Simulation summary

We ran harmonic transition-state theory on optB88-vdW//rev-vdW-DF2 on the splitting of surface-bound WOF3 into adsorbed WOF2 and one fluorine adatom on the silicon-terminated (112) face of tetragonal WSi2 precovered with 12.9 oxygen atoms per square nanometer (slab cell with a surface area of 1.24 nm²) (remark: the same calculation in rev-vdW-DF2 missed its lab check on clean surfaces' barriers; the surface itself rearranges; the layer rearranges into a higher form than its reference, and a lower one may exist; may include a further rebuilding of the surface; may be too fast, as any rise to the separated fragments isn't counted; a reactant or product has no intact minimum; further bonds break past the saddle) and found that its log10 of the forward rate coefficient in s⁻¹ at 200 °C is 12.4, its log10 of the forward rate coefficient in s⁻¹ at 300 °C is 12.5 and its log10 of the forward rate coefficient in s⁻¹ at 400 °C is 12.5.

When the band of the Si-O stretch of O bonded to Hf and Si (one mode per cell) at the reacting site after the step Hf-O-H* + InMe3 → Hf-O-InMe2* + CH4 (earlier: HfCl4 binds at O-H and loses Cl as HCl, then H2O replaces the grafted group's Cl with OH, releasing HCl (three times)) on (101)-oriented alpha-cristobalite SiO2 with 4.9 Q3 Si-OH surface sites per nm² (1.6 nm² per periodic cell) is calculated with DFT (PBEsol) (remark: such values missed their lab check in r2SCAN+rVV10; noisy force constants; the product may have lower forms), the vibrational frequency in the harmonic approximation is 1014 cm-1.

We ran LAK on r2SCAN geometries on F-43m SiGe with [Zn_Si] = 1.5×10²¹ cm⁻³ (6.25% of Si sites) (periodically doped ordered alloy, neutral impurities, r2SCAN cell parameters from before doping, excluding SOC) (remark: not checked against measurements) and found that its rms hole–impurity matrix element times supercell volume at momentum transfer 0.80 Å⁻¹, 0.36 eV from the band edge is 190 eV Å³.

We ran r2SCAN molecular dynamics on one impact of a neutral 35 eV Ar atom on rearranged form of amorphous Si3N4 with NH2 and NH (incident along the normal, aimed at a point 0.1 Å from the middle of the widest gap between the top atoms, on a line that passes 1.87 Å from H 2.1 Å below the top and 0.54 Å from N 3.1 Å below the top, slab at 0 K, depths below the host's highest atom, negative above it) (remark: the total energy wasn't well conserved; one trajectory, not a mean; a learned potential made the glass) and found that its instantaneous slab kinetic energy (t = 293.9 fs) is 6.07 eV and its instantaneous slab kinetic energy (t = 349.9 fs) is 5.46 eV.

When the transition state of the gas-phase oxidative addition Rh(C2H4)(acac) + CH3OH → RhH(C2H4)(CH3O)(acac) (singlet path; acac: acetylacetonate) is calculated with ωB97X-D3(BJ), the absolute frequency of the imaginary mode is 993 cm-1 and the Hirshfeld charge of the first reactant fragment is 0.19 e.

When an Ni atom dissolved interstitially in amorphous TiSi2O6 (q = +2, cell-to-cell mean) is calculated with r2SCAN meta-GGA (remark: not checked against measurements; a learned potential made the glass), the E_m (10 Å, from lowest-energy site) is 1.59 eV.

When a Ga atom (bonded to 4 O; 3.96 Å from the defect) at interstitial H (charge -1; as a hydroxyl; nearest metals Zn at 2.5 Å, Zn at 2.5 Å, Zn at 3.3 Å, Zn at 3.4 Å and Zn at 3.6 Å) in amorphous Ga-Zn oxide (Ga:Zn = 1:5) is calculated with LAK on r2SCAN geometries (remark: such values missed their lab check; a learned potential made the glass; it may ionize in a larger cell; metals trap two of the electrons, and in HSE06 such forms are almost never as stable as charge +1), the ⁷¹Ga C_Q is 13.1 MHz.

When a Ga atom (bonded to 4 O; 3.70 Å from the defect) at an O vacancy (charge +2; the missing O was bonded to 2 In and 1 Ga; nearest metals In at 2.3 Å, In at 2.3 Å, Ga at 3.2 Å, Ga at 3.3 Å and Ga at 3.3 Å) in amorphous multicomponent oxide with In, Ga and Zn cations in a mole ratio of 1:1:2 is calculated with r2SCAN meta-GGA (remark: not checked against measurements; a learned potential made the glass; includes a lasting rearrangement of the glass; without the cell's charged background, about 0.2 eV higher per unit of positive charge; with the core hole its sign may differ), the Ga 1s XPS binding energy shift (initial-state approximation) referenced to the mean of all Ga sites in the defect-free film is 0.44 eV and the Ga 1s binding energy shift in the initial-state approximation, relative to the same atom without the defect is 0.08 eV.

When a 6-atom Zn cluster on monolayer MoS2 (lowest flat-lying form) is calculated with r2SCAN+rVV10, the smallest Zn-Zn separation within the cluster is 2.54 Å, the min. distance to a surface sulfur atom is 2.89 Å, the cluster charge by Bader (QTAIM) partitioning is 0.70 e, the Σm_Hirshfeld over the cluster atoms (spin only) is 0.0 Bohr magnetons and the cluster–substrate binding energy excluding the relaxation of the detached cluster (positive = bound) is 2.05 eV.

We ran r2SCAN with semicore states on an In atom (bonded to 6 O at 2.08 to 2.31 Å) in amorphous multicomponent oxide with In, Ga and Zn cations in a mole ratio of 4:1:1 (pristine, quenched model 7) (remark: such values missed their lab check, which had only other elements; a learned potential made the glass) and found that its ¹¹⁵In quadrupolar coupling constant C_Q is -237 MHz.

When a Si atom (bonded to 3 Cl and Si, and to 2 O of the surface) of intact adsorbed Si2Cl6 on bare monoclinic-phase HfO2 (001) substrate (surface coverage 0.95 nm⁻²) is calculated with r2SCAN on r2SCAN+rVV10 geometries (remark: the surface is metastable, as it has a lower form; at best metastable, as a reacted form is lower), the ground-state q_Bader(Si) is 2.77 e, the Si Bader charge (core-hole state, incl. hole charge) is 1.97 e and the adsorbate Bader electron gain in the core-hole state (overstates charge transfer) is 0.43.

We ran r2SCAN+rVV10 on an N atom (in C5H13InNO; bonded to 3 C) of the adsorbed product of the step O-InMe(dmp)* + H2O → O-In(OH)(dmp)* + CH4 (earlier: InMe2(dmp) binds at O-H and loses Me as CH4; dmp = 3-dimethylaminopropyl) on (0001) face of wurtzite-structure ZnO after hydroxylation, carrying 5.6 OH bridges per nm² (surface coverage 0.92 nm⁻²) (remark: the slab has an unscreened polarization field; the product may have lower forms) and found that its shortest N–C bond length is 1.46 Å, its longest N-C bond distance is 1.47 Å and its perpendicular height above the outermost heavy atom of the adsorbate-free substrate is 2.5 Å.

When an uncovered W(100) surface (0.80 nm² slab cell) is calculated with rev-vdW-DF2//r2SCAN+rVV10 (remark: r2SCAN+rVV10's magnetism here may be an artefact), the WF is 4.57 eV.

When the reaction Ge-H* + SiH2Cl2 → Ge-Cl* + SiH3Cl (ligand's swap with surface hydrogen) on Ge(100)-(2×1):H, one H per surface dimer atom (in-plane supercell area 1.28 nm²) is calculated with transition-state theory on ωB97M-V//r2SCAN+rVV10 (remark: not checked against measurements), the log10 of the surface reaction rate constant in s⁻¹, starting from the adsorbed state, at 300 °C is -0.8 and the log10 of the surface reaction rate constant in s⁻¹, starting from the adsorbed state, at 400 °C is 1.2.

We ran r2SCAN-D4/SMD//B3LYP-D4 on Si-H bond scission in Si(OSiH3)2(SiH3)-H by OH⁻ with N(CH3)4⁺ in aqueous solution (model of silicon's native oxide) (3 additional explicit water molecules, 1 M preassociated etchant, associative pathway) (remark: this method missed its lab check; in ωB97M-V/SMD it lies below a neighboring minimum, so is no barrier from that side) and found that its free energy of the H-transfer transition state TS3 relative to the isolated reactants at 25 °C is -10.0 kJ/mol.

When vacancy-mediated Ga diffusion in Ru2Al3 (I4/mmm) (occupying the Al lattice site, associated with a missing Al atom) is calculated with optB86b-vdW on r2SCAN geometries (remark: not checked against measurements; an upper bound; activation energies built on it missed their lab check), the E_m in the (001) plane is 0.83 eV, the upper limit on the migration energy for diffusion in all three dimensions is 3.23 eV and the energy of the highest solute–vacancy exchange transition state above the lowest-energy solute–vacancy pair is 0.59 eV.

When a single Ti adatom on Ir(111) under 3% of biaxial tension is calculated with DFT (PBEsol) (remark: the same calculation in r2SCAN+rVV10 missed its lab check on metal adatoms), the E_ads (vs. isolated atom, negative = bound) is -7.518 eV.

When the reactant complex of the gas-phase abstraction Nb(N(CH3)2)5 + OH → Nb(CH3NCH2)(N(CH3)2)4 + H2O (doublet state) is calculated with ωB97X-D3(BJ), the r(C–H) of the scissile bond is 1.10 Å, the carbon-hydrogen bond order from Mayer analysis for the bond that the reaction breaks is 0.94, the separation of the oxygen and hydrogen atoms between which the reaction forms a bond is 2.24 Å and the Mayer bond order of the O–H bond formed in the reaction is 0.00.

We ran PBEsol ΔSCF on r2SCAN geometries on the N-Ti pair (N_O–Ti_Hf) in hafnon (HfSiO4) (charge -1, atom: Ti with 1 N at 1.83 Å and 7 O at 2.08 to 2.49 Å, part of the defect) (remark: such values missed their lab check, which had only other elements) and found that its Ti 2p core-level binding energy shift relative to substitutional Ti on the Hf site in charge state 0 is -1.36 eV.

When the reaction CHCHC* → CHC* + CH* on Ni-terminated δ-Ni2Si(100) (axes b < a < c) precovered with 15.3 Si per nm² (1.05 nm² cell) is calculated with optB88-vdW//rev-vdW-DF2 (remark: the same calculation in rev-vdW-DF2 missed its lab check on clean surfaces' barriers; the surface itself rearranges), the activation energy from the adsorbed reactant is 1.87 eV, the activation energy of the reverse reaction from the separately adsorbed products is 2.12 eV and the TS energy shift, covered minus clean surface, gas-referenced is -0.27 eV.

When the reaction Mo(PhMe)2* → Mo(PhMe)* + PhMe* on Mo(110) is calculated with harmonic transition-state theory on r2SCAN+rVV10//rev-vdW-DF2 (remark: the same calculation in rev-vdW-DF2 missed its lab check on barriers; an adsorbate's ring lies on the surface, and has nearly left its metal; the path may rise further; only an estimate, as no saddle converged), the log₁₀(k_−1/s⁻¹), reverse step, per site with θ = 1 for each reacting adsorbate, T = 300 °C is -28.9.

When a Ga atom (bonded to 4 O at 1.77 to 1.87 Å) in amorphous In-Ga oxide (In:Ga = 1:5) (defect-free, quenched sample 6) is calculated with r2SCAN with semicore states (remark: such values missed their lab check; a learned potential made the glass), the ⁷¹Ga C_Q is -16.1 MHz.

When an ordered monolayer of the phosphonic acid C8H19O3P (R-PO(OH)2 → RPO3H* + ½ H2, R = octyl) on bare (111)-oriented aluminum surface (areal density 4.15 nm⁻², 2-molecule supercell) is calculated with rev-vdW-DF2 (remark: this kind of calculation missed its lab check; such changes were mostly too negative; a thicker slab binds a little more weakly), the change in work function after coating (Δφ) is -1.79 eV.

When the gas-phase abstraction Co(Me-amd)2 + H → Co(CH3NC(CH2)NCH3)(Me-amd) + H2 (Me-amd: N,N'-dimethylacetamidinate) is calculated with ωB97M-V//ωB97X-D3(BJ) (remark: this method missed its lab check on activation energies), the activation enthalpy at 298 K (from separated reactants, quintet path) is 33.8 kJ/mol.

When Al(N(CH3)2)3 adsorbed on Al/Ni-terminated NiAl(110) precovered with 2.4 acac per nm² (1.64 nm² cell, acac: acetylacetonate) is calculated with RPBE//rev-vdW-DF2 (remark: a rough estimate, and no saddle), the energy cost of forcing the molecule through the layer, with respect to the gas is 4.00 eV.

When the splitting of surface-bound AlI3 into surface-bound AlI2 and I on the Al/Ir-terminated (110) face of IrAl already carrying 15.6 adsorbed iridium atoms per square nanometer (slab cell with a surface area of 1.02 nm²) is calculated with rev-vdW-DF2 (remark: this method missed its lab check on clean surfaces' barriers), the TS energy vs. gas-phase reactant is -3.44 eV.

When the Cd-Cd pair (Cd_Ga–Cd_Ga) in GaN (spin magnetic moments of 3 and 2 μB in charge states +1 and 0, respectively) is calculated with DD-r2SCAN (remark: the spin is unsure; from an extrapolated curve; such values missed their lab check), the Franck–Condon shift d_FC in charge state +1, from the geometry of charge state 0 is 0.33 eV and the electron–phonon coupling strength (Huang–Rhys factor) in charge state +1, from the geometry of charge state 0 is 8.1.

When GaFI2 + HI → GaI3 + HF (gas-phase protonolysis) is calculated with ωB97X-D3(BJ), the entropy of reaction at 298 K and 1 bar is -17.2 J/(mol K) and the ΔZPE of reaction is 6.7 kJ/mol.

When Au on Si's site next to interstitial vanadium (V, which isn't a vacancy) in diamond cubic Si (Fd-3m) (charge -1, spin 3/2, about C3v symmetry, nucleus: Si with 4 Si at 2.32 to 2.36 Å, 4.81 Å from the atom with the most spin, mean of 3 alike) is calculated with HSE06 hybrid DFT (remark: sensitive to the k-mesh; the isotropic part lacks core polarization), the eigenvalue of A(²⁹Si) closest to zero is -13.7 MHz, the ²⁹Si A-tensor principal component of second-largest magnitude is -14.0 MHz and the ²⁹Si principal hyperfine coupling constant of largest magnitude is -15.5 MHz.

We ran binary-encounter-Bethe (BEB) theory on G0W0 levels//ωB97X-D3(BJ) on gaseous SbH2(OSiMe3) (name: dihydrido(trimethylsiloxo)antimony) (remark: not checked against measurements) and found that its electron impact energy at maximum σ_ion is 68 eV.

When gaseous MoO2(acac)(OOH) (acac: acetylacetonate) is calculated with ωB97X-D3(BJ), the permanent dipole moment is 5.86 D.

We ran RPBE + harmonic transition-state theory on rescaled rev-vdW-DF2 geometries and vibrations on outward diffusion of N at the Si/Ti-terminated TiSi(210) surface (axes b < c < a, the most weakly bound atom of an adsorbed layer of 5.1 N atoms/nm² (5 per cell), with the others left on the surface, from its most stable site up to 2.15 Å deep to that on the surface) (remark: not checked against measurements) and found that its log₁₀[k(200 °C)/s⁻¹] is 4.4, its log₁₀[k(300 °C)/s⁻¹] is 5.9 and its log₁₀[k(400 °C)/s⁻¹] is 6.9.